Task: estimate the HSEsol result for ordered Mg0.5Zn0.375Cd0.125Te (space group C2).
Answer: calculated minimum direct energy gap 2.466 eV

Q: What does MACE-MPA-0 (machine-learned potential) give for MnFe3Co2Ni2 (space group Amm2) (at 10 GPa)?
A: The volume per atom is 10.8 Å³/atom.

Q: What does DFT-r2SCAN give for Sn7Se5Te2 (space group R-3m) (shear strain of +1.12% between the [0001] and [1-100] directions)?
A: The average nearest-neighbor distance is 3.039 Å, the shortest Te–neighbor distance in the first coordination shell is 3.145 Å and the longest Te bond length in the first coordination shell is 3.168 Å.

Q: What does mBEEF give for Au2SnSb (space group Pmc21)?
A: The density of states N(E) averaged over approximately E_F ± 0.4 eV is 0.411 states/eV per atom.

Task: estimate the optPBE-vdW result for ScGe2BiTe5 (space group R3m).
Answer: formation energy per atom -0.44 eV per atom

Task: estimate the MACE-MPA-0 (machine-learned potential) result for BaCuZn2 (space group Cmcm).
Answer: formation energy per atom -0.17 eV per atom

Task: estimate the DFT-PBEsol result for HfCo2NiSi5 (space group P3m1).
Answer: formation energy per atom -0.56 eV per atom

Task: estimate the r2SCAN+D3(BJ) result for C3H5N3O8 (space group Cmc21) (-1.5% (001) biaxial strain, out-of-plane dimension fixed).
Answer: strain energy 0.634 meV/atom and mean in-plane stress (negative in compression) -0.717 GPa

Task: estimate the DFT (LDA) result for C4Br4S3 (space group P-1) (at 1 GPa) (remark: doubtful).
Answer: effective mass of electrons 1.62 m_0

Task: estimate the RPA@r2SCAN result for Hf3MoC4 (space group I4/mmm).
Answer: formation energy per atom -0.76 eV per atom

Task: estimate the rVV10 result for C6H8Al2O4 (space group P-1) (at 6 GPa).
Answer: a-axis length 4.900 Å, lattice parameter b 4.833 Å, lattice parameter c 7.121 Å, density 2.010 g/cm^3, average nearest-neighbor distance 1.156 Å and shortest Al–neighbor distance in the first coordination shell 1.742 Å

Task: estimate the MACE-MPA-0 (machine-learned potential) result for CaPd4O8 (space group R-3m).
Answer: C11 95.15 GPa, C12 173.5 GPa, C13 32.38 GPa, C33 79.95 GPa and C44 -1.81 GPa